Formula; Space group; Case; observed; Theory; Remark; Result
Al2BAs3; P3m1; Va_{Al}× center (site 2 of 2), 24-atom cell; -; HSE06; doubtful: the moment doesn't fit the electron count, so bands are partly filled on this k-mesh; "computed ε(lowest unoccupied) − ε(highest occupied) 0.000 eV; total spin magnetic moment of the cell 2 μ_B; largest atomic spin magnetic moment 0.357 μ_B"
B2 SrCd; -; -; a = 4.011 Å (CsCl type); r2SCAN; -; "unit-cell parameter a 4.041 angstrom; density 5.033 g/cc; mean nearest-neighbour distance 3.500 angstrom; shortest interatomic distance 3.500 angstrom"
B27 iron monoboride; -; (010) face, 8.8 Å film; -; PET-OMat-S (machine-learned potential); -; surface energy γ 3.02 J/m2
alpha-molybdenum ditelluride; -; F_{i}× center, under +2% of biaxial strain in the (0001) plane, 24-atom cell; -; rev-vdW-DF2; -; computed ε(lowest unoccupied) − ε(highest occupied) 0.000 eV